First-principles data

When In2VSe4 in P-3m1 is calculated with r²SCAN+rVV10, the total magnetic moment per atom is 0.00 μ_B/atom.
When Sn₃Zr₅O in #193 is calculated with r2SCAN, the total magnetic moment per atom is 0.00 μ_B/atom.
When Co2Sn3Se3 in R-3 is calculated with r2SCAN, the total magnetic moment per atom is 0.00 μ_B/atom.
When Ni₅B₃ in #140 is calculated with r2SCAN, the total magnetic moment per atom is 0.00 μ_B/atom.